Computed values

Calculations on gaseous PCl2(NiPr2) with PBE0-D3(BJ) yield a dipole moment of 3.71 D, a HOMO energy level of -7.17 eV, a calculated ΔE<sub>HOMO</sub>-LUMO of 6.42 eV, a zero-point vibrational energy of 524.0 kJ mol⁻¹, a S° at T = 298 K of 475 J/(mol K) and an ω of the strongest IR band (harmonic) of 536 cm^-1.

Calculations on gaseous PbBr (name: lead monobromide) with ωB97M-V without VV10//ωB97X-D3(BJ) yield a dipole moment of 3.48 D.

With PBE0-D3(BJ), we obtain for gaseous Pd(dmamp)2 (dmamp: 1-dimethylamino-2-methyl-2-propoxo) a dipole moment of 0.34 D, a HOMO energy level of -5.26 eV, a calculated ΔE<sub>HOMO</sub>-LUMO of 4.89 eV, a zero-point vibrational energy of 1056.3 kJ mol⁻¹, a S° at T = 298 K of 592 J/(mol K) and an ω of the strongest IR band (harmonic) of 3014 cm^-1.

Calculations on gaseous RuH4 (name: ruthenium tetrahydride) with ωB97M-V without VV10//ωB97X-D3(BJ) yield a dipole moment of 2.65 D.

With PBE0-D3(BJ), we obtain for gaseous SnH3(NHtBu) a dipole moment of 0.76 D, a HOMO energy level of -6.46 eV, a calculated ΔE<sub>HOMO</sub>-LUMO of 6.14 eV, a zero-point vibrational energy of 414.7 kJ mol⁻¹, a S° at T = 298 K of 401 J/(mol K) and an ω of the strongest IR band (harmonic) of 1945 cm^-1.

With scalar-relativistic r2SCAN, we obtain for the C–K pair (neutral atoms, isolated) (lowest electronic state found, positive if the K end is positive) an electric dipole moment at an internuclear distance of 0.1 Å of 2.40 D, an electric dipole moment at an internuclear distance of 0.125 Å of 2.11 D, an electric dipole moment at an internuclear distance of 0.15 Å of 1.80 D, an electric dipole moment at an internuclear distance of 0.2 Å of 1.35 D, an electric dipole moment at an internuclear distance of 0.25 Å of 1.11 D and an electric dipole moment at an internuclear distance of 0.3 Å of 0.90 D.

Calculations on the Ta–Ir pair (neutral atoms, isolated) (lowest electronic state found, positive if the Ir end is positive) with scalar-relativistic r2SCAN yield an electric dipole moment at an internuclear distance of 1 Å of -3.12 D, an electric dipole moment at an internuclear distance of 1.1 Å of -3.12 D, an electric dipole moment at an internuclear distance of 1.2 Å of -1.67 D, an electric dipole moment at an internuclear distance of 1.3 Å of -1.64 D, an electric dipole moment at an internuclear distance of 1.4 Å of -0.34 D and an electric dipole moment at an internuclear distance of 1.5 Å of -0.68 D.

With ωB97M-V without VV10//ωB97X-D3(BJ), we obtain for gaseous SnF4(PH3) (name: tetrafluoro(phosphine)tin) a dipole moment of 6.41 D.

Calculations on gaseous InH(NEt2) (name: (diethylamido)hydridoindium) with ωB97M-V without VV10//ωB97X-D3(BJ) yield a dipole moment of 0.83 D.

Calculations on gaseous Rh(OH) (name: hydroxorhodium) with ωB97M-V without VV10//ωB97X-D3(BJ) yield a dipole moment of 3.53 D.

Calculations on the Br–Bi pair (neutral atoms, isolated) (lowest electronic state found, positive if the Bi end is positive) with scalar-relativistic r2SCAN yield an electric dipole moment at an internuclear distance of 0.35 Å of -2.77 D, an electric dipole moment at an internuclear distance of 0.4 Å of -0.94 D, an electric dipole moment at an internuclear distance of 0.45 Å of 2.45 D, an electric dipole moment at an internuclear distance of 0.5 Å of 1.90 D, an electric dipole moment at an internuclear distance of 0.6 Å of -0.56 D and an electric dipole moment at an internuclear distance of 0.7 Å of -3.36 D.

With PBE0-D3(BJ), we obtain for gaseous MgCl(hmds) (hmds: bis(trimethylsilyl)amido) a dipole moment of 2.89 D, a HOMO energy level of -6.90 eV, a calculated ΔE<sub>HOMO</sub>-LUMO of 5.90 eV, a zero-point vibrational energy of 601.3 kJ mol⁻¹, a S° at T = 298 K of 596 J/(mol K) and an ω of the strongest IR band (harmonic) of 1070 cm^-1.

With rev-vdW-DF2, we obtain for gaseous Ga(C4H10NO)(Me)2 (C4H10NO has SMILES CNCCC[O-]) (from the crystal with space group P21, 2 formula units per primitive cell) a dipole moment of 4.76 D, a minimum harmonic wave number of 51 cm^-1, an average Ga-O bond distance of 1.863 angstrom, an average Ga-C bond distance of 1.977 angstrom and an average Ga-N bond distance of 2.168 angstrom.

With PBE0-D3(BJ), we obtain for gaseous TaF4(OSiMe3) a dipole moment of 4.69 D, a HOMO energy level of -9.08 eV, a calculated ΔE<sub>HOMO</sub>-LUMO of 7.60 eV, a zero-point vibrational energy of 326.2 kJ mol⁻¹, a S° at T = 298 K of 538 J/(mol K) and an ω of the strongest IR band (harmonic) of 1008 cm^-1.

Calculations on gaseous In(C5H15N2Si)3 (C5H15N2Si has SMILES CN(C)[N-][Si](C)(C)C) (from the crystal with space group P-1, 4 formula units per primitive cell) with rev-vdW-DF2 yield a dipole moment of 2.24 D and an average In-N bond distance of 2.134 angstrom.

Calculations on gaseous GaFCl (name: chlorofluorogallium) with ωB97M-V without VV10//ωB97X-D3(BJ) yield a dipole moment of 2.23 D.

With scalar-relativistic r2SCAN, we obtain for the Mn–Pd pair (neutral atoms, isolated) (lowest electronic state found, positive if the Pd end is positive) an electric dipole moment at an internuclear distance of 2 Å of -0.83 D.

With scalar-relativistic r2SCAN, we obtain for an isolated pair of neutral Si and Ge atoms (lowest electronic state found, positive if the Ge end is positive) an electric dipole moment at an internuclear distance of 0.2 Å of -0.11 D, an electric dipole moment at an internuclear distance of 0.25 Å of -0.26 D, an electric dipole moment at an internuclear distance of 0.3 Å of 0.26 D, an electric dipole moment at an internuclear distance of 0.35 Å of -3.80 D, an electric dipole moment at an internuclear distance of 0.4 Å of -1.38 D and an electric dipole moment at an internuclear distance of 0.45 Å of 0.91 D.

Calculations on gaseous W(C8H10)(CO)3 (C8H10 has SMILES Cc1cccc(C)c1) (from the crystal with space group P21/m, 2 formula units per primitive cell, hypothetical packing copied from the Cr analogue) with rev-vdW-DF2 yield a dipole moment of 7.01 D, a minimum harmonic wave number of 17 cm^-1 and an average W-C bond distance of 2.229 angstrom.

With ωB97X-D3(BJ), we obtain for gaseous NbClF4 a dipole moment of 0.76 D.

With PBE0-D3(BJ), we obtain for gaseous WO2Br2 an electric dipole moment of 2.22 D, a HOMO energy level of -9.36 eV, a calculated E<sub>LUMO</sub> − E<sub>HOMO</sub> of 5.98 eV, a ZPE of 22.0 kJ mol⁻¹ and a standard-state entropy at 298 K of 365 J/(mol K).

Calculations on gaseous BCl2(NHMe) with PBE0-D3(BJ) yield a dipole moment of 3.02 D, a HOMO energy level of -7.96 eV, a calculated ΔE<sub>HOMO</sub>-LUMO of 7.62 eV, a zero-point vibrational energy of 164.2 kJ mol⁻¹, a S° at T = 298 K of 334 J/(mol K) and an ω of the strongest IR band (harmonic) of 938 cm^-1.

Calculations on gaseous IrCp(CO)(PMe3) (name: carbonyl(cyclopentadienyl)(trimethylphosphine)iridium) with ωB97M-V without VV10//ωB97X-D3(BJ) yield a dipole moment of 3.84 D.

With PBE0-D3(BJ), we obtain for gaseous CH2CHCHO an electric dipole moment of 3.36 D, a HOMO energy level of -7.61 eV, a calculated E<sub>LUMO</sub> − E<sub>HOMO</sub> of 5.67 eV, a ZPE of 161.5 kJ mol⁻¹ and a standard-state entropy at 298 K of 278 J/(mol K).

With PBE0-D3(BJ), we obtain for gaseous [Sc(OMe)3]2 a dipole moment of 0.02 D, a HOMO energy level of -7.25 eV, a calculated ΔE<sub>HOMO</sub>-LUMO of 6.42 eV, a zero-point vibrational energy of 654.9 kJ mol⁻¹, a S° at T = 298 K of 730 J/(mol K) and an ω of the strongest IR band (harmonic) of 1215 cm^-1.

Calculations on gaseous Fe(mmp)3 (mmp: 1-methoxy-2-methyl-2-propoxo) with PBE0-D3(BJ) yield a dipole moment of 1.48 D, a HOMO energy level of -6.29 eV, a calculated ΔE<sub>HOMO</sub>-LUMO of 4.69 eV, a zero-point vibrational energy of 1254.9 kJ mol⁻¹, a S° at T = 298 K of 765 J/(mol K) and an ω of the strongest IR band (harmonic) of 1212 cm^-1.

With PBE0-D3(BJ), we obtain for gaseous Mo(PF3)3 a dipole moment of 5.56 D, a HOMO energy level of -7.12 eV, a calculated ΔE<sub>HOMO</sub>-LUMO of 4.47 eV, a zero-point vibrational energy of 86.0 kJ mol⁻¹, a S° at T = 298 K of 505 J/(mol K) and an ω of the strongest IR band (harmonic) of 851 cm^-1.

Calculations on gaseous Hf(CH2SiH2CH2SiH2(cyclo[CHCHCHCHCH]))(CH3)2Cp with ωB97X-D3(BJ) yield a dipole moment of 1.75 D.

Calculations on gaseous NiMe2(tmeda) (tmeda: tetramethylethylenediamine) with PBE0-D3(BJ) yield a dipole moment of 6.75 D, a HOMO energy level of -4.69 eV, a calculated ΔE<sub>HOMO</sub>-LUMO of 4.24 eV, a zero-point vibrational energy of 786.3 kJ mol⁻¹, a S° at T = 298 K of 489 J/(mol K) and an ω of the strongest IR band (harmonic) of 2977 cm^-1.

With ωB97M-V without VV10//ωB97X-D3(BJ), we obtain for gaseous Ti(OMe)2 (name: dimethoxotitanium) a dipole moment of 0.21 D.

With ωB97M-V without VV10//ωB97X-D3(BJ), we obtain for gaseous IrMe3 (name: trimethyliridium) a dipole moment of 0.20 D.

With ωB97X-D3(BJ), we obtain for gaseous CoOCp(CO) (remark: a species has a lower, rearranged form) a dipole moment of 3.30 D.